Computed values

According to r2SCAN with independent particles and r2SCAN's gap, where absorption reaches 1 per μm, BaAlSiH [P3m1, trigonal] (remark: by direct transitions alone, 0.43 eV above the indirect gap) has an absorption onset (α = 1 μm⁻¹) of 1.40 eV. According to r2SCAN, CdSn9Sb2O24 [P2, monoclinic] has an average electron effective mass of 0.22 m_e.